Computed values

PBE0 run on LN-type ZnSnO3, -0.75% (11-20) biaxial strain finished: calculated VBM–CBM gap = 3.91 eV [experiment: unstrained ZnSnO3 (R3c): band gap = 3.4 eV]
DFT-HSE06 run on Ge1 Pb4 S1 Te4 in No. 107 finished: calculated VBM–CBM gap = 0.96 eV
AM05 run on Sr3Zn in P4/mmm, +1% biaxial strain in the (001) plane finished: calculated VBM–CBM gap = 0.00 eV
r²SCAN-L run on Mo1 Ti4 in No. 87 finished: calculated VBM–CBM gap = 0.00 eV
DFT-HSE06 run on Hf1 N1 in No. 194, initial structure: P63/mmc finished: calculated VBM–CBM gap = 0.00 eV [experiment: Hf1 N1 (Fm-3m): band gap = 0 eV (a metal, no gap)]
DFT-HSE06 run on Fe2Si in P-3m1, +0.5% biaxial strain in the (0001) plane finished: calculated VBM–CBM gap = 0.00 eV
DFT (LDA) run on Ag2 Li1 Se2 Tl1 in No. 164 finished: calculated VBM–CBM gap = 0.00 eV
HSE12s run on VS3 in P-1 finished: calculated VBM–CBM gap = 1.49 eV
r²SCAN+rVV10 run on WNi2 in I4/mmm finished: calculated VBM–CBM gap = 0.00 eV
B1WC run on Cu2 Mn2 Ni1 O6 in No. 146 finished: calculated VBM–CBM gap = 1.48 eV
r²SCAN0 run on C5H4N2O3S2 in No. 2 finished: calculated VBM–CBM gap = 4.10 eV
B1WC run on Co1 O6 P2 in No. 162 (remark: not the ground state) finished: calculated VBM–CBM gap = 3.60 eV
vdW-DF3-opt1 run on Ca2ZnNSb in P21/m, +1% biaxial strain in the (100) plane finished: calculated VBM–CBM gap = 0.29 eV
TASK run on In2B3N5 in I-4m2, at 4 GPa finished: calculated VBM–CBM gap = 1.22 eV
DFT-HSE06 run on ordered MgSnTe0.75S0.25Se in No. 1 finished: calculated VBM–CBM gap = 1.10 eV
DFT-PBEsol run on Cl5 Mo1 O1 Rb2 in No. 107, +2% (110) biaxial strain, out-of-plane dimension fixed finished: calculated VBM–CBM gap = 0.55 eV